We ran LDA on Ba3N2 [C2/m] and found that its electronic DOS in a window of about ±0.4 eV centered on the Fermi energy is 0.537 states/eV per atom.